Simulation summary

At the r2SCAN+rVV10 level, Rb2Ag2ZrS4 (space group C222) shows a Zr quadrupolar coupling constant C_Q (absolute value) of 0.262 MHz, a highest zero-field quadrupole resonance frequency of the Zr nuclei of 0.071 MHz, an electric field gradient V_zz at S of 5.63 ×10²¹ V/m², a (V_xx − V_yy)/V_zz at the S site of 0.60, a S quadrupolar coupling constant C_Q (absolute value) of 9.45 MHz and a highest zero-field quadrupole resonance frequency of the S nuclei of 5.00 MHz.

According to r²SCAN, Y3Ru2Al9 (space group Immm) has an optical reflectivity R at 450 nm of 50 %, an optical reflectivity R at 550 nm of 55 %, an optical reflectivity R at 633 nm of 53 % and an optical reflectivity R at 650 nm of 54 %.

According to r2SCAN+U, Fe-langasite Ba3Fe3TaSi2O14 has an electron effective mass in the ab plane of 15 m_e and a c-axis electron effective mass of 9.8 m_e.

At the r²SCAN level, ThRu4B4 (space group I4_1/acd) shows a shear modulus of 141 GPa, an elastic modulus (E) of 360 GPa, a ν of 0.27, a mass density of 10.5 g/cm3, a K of 265 GPa and a universal anisotropy of 0.07.

According to r²SCAN, La2Pt3 (space group Immm) has an optical reflectivity R at 450 nm of 44 %, an optical reflectivity R at 550 nm of 44 %, an optical reflectivity R at 633 nm of 47 % and an optical reflectivity R at 650 nm of 47 %.

According to r2SCAN+U, BiNi2FeO6 (space group R3) has a 3d orbital population per Fe atom (occupied states) of 5.6, an occupied Fe 3d band center relative to the valence band maximum of -5.95 eV, a 2p orbital population per O atom (occupied states) of 5.1 and an occupied O 2p band center relative to the valence band maximum of -3.00 eV.

At the r2SCAN shifted to the HSE06 gap level, AgBi2ScS5 (space group Cmc2_1) shows a zero-frequency electronic refractive index of 3.07, an optical permittivity ε_opt of 9.41, a 589 nm refractive index of 3.66, an optical anisotropy Δn in the long-wavelength limit of 0.339, a birefringence Δn at 589 nm of 0.547 and an absorption threshold for vertical transitions at α = 1 μm⁻¹ of 2.11 eV.

At the r²SCAN level, Gd3GaO6 (space group Cmc2_1) shows a shear modulus of 62.1 GPa, an elastic modulus (E) of 163 GPa, a ν of 0.31, a mass density of 7.64 g/cm3, a K of 144 GPa and a universal anisotropy of 0.33.